Computed values

SevenNet-l3i5 (machine-learned potential) run on Al6PtSr (space group P4/mmm), neutral interstitial H (H_{i}), 32-atom cell, chemical potentials of the pure elements finished: ΔEf = 0.19 eV
r2SCAN+D3(BJ)-ATM run on wolframite-type gallium niobate, (001) slab, thickness t = 4.9 Å finished: calculated energy band gap = 3.08 eV